{"formula": "Sr₂CN₂ClBr", "sg": "Cm", "xc": "r2SCAN", "lowest Γ-point phonon frequency excluding acoustic modes (imaginary reported as negative) [cm^-1]": 81.03}
{"formula": "scandium indium yttrium nitride (Sc₂In₂YN₅)", "sg": "R3m", "xc": "r2SCAN", "lowest Γ-point phonon frequency excluding acoustic modes (imaginary reported as negative) [cm^-1]": 80.57, "lattice thermal conductivity perpendicular to the c axis at room temperature [W/(m·K)]": 10.39}